DFT results

Task: estimate the r²SCAN+rVV10 result for triclinic C20H26N4 [#2].
Answer: bulk modulus K 13 GPa